crystal	space group	case	method	remark	result
baddeleyite-type HfO₂	-	pair made of substitutional lutetium on the hafnium site and substitutional tantalum on the hafnium site, charge +1, spin 1/2, about C1 symmetry, nucleus: O with 1 Ta at 1.91 Å, 1 Hf at 2.19 Å and 1 Lu at 2.20 Å, 2.85 Å from the atom with the most spin	PBEsol on HSE06 geometries	-	isotropic ¹⁷O hyperfine coupling a -4.07 MHz; axial ¹⁷O hyperfine coupling b (A∥ = a + 2b) -6.46 MHz; quadrupole coupling eQVzz/h of ¹⁷O 0.68 MHz; net spin on the atom (in its Voronoi cell) 0.040 electrons
alpha-Al2O3	R-3c	Ge on Al's site next to N on O's site, charge +1, spin 1/2, about C1 symmetry, nucleus: O with 4 Al at 1.85 to 1.99 Å, 2.73 Å from the atom with the most spin	r²SCAN on HSE06 geometries	in a test radical the isotropic part was over 25% off the all-electron value	isotropic ¹⁷O hyperfine coupling a -2.08 MHz; axial ¹⁷O hyperfine coupling b (A∥ = a + 2b) -2.80 MHz